DFT results

Crystal, Case, Method, Remark, C_Q(¹¹⁵In) [MHz]
amorphous InGaZnO4 of low density (5.53 g/cm³), "In atom (bonded to 6 O; 2.85 Å from the defect) at an O vacancy holding two H (charge 0; as two H on metals; the missing O was bonded to 2 In, 1 Ga and 1 Zn; nearest metals Ga at 1.7 Å, Zn at 2.1 Å, In at 2.5 Å, In at 2.8 Å and Ga at 2.9 Å)", HSE06 on r²SCAN geometries, "such values missed their lab check, which had only other elements; a learned potential made the glass", 159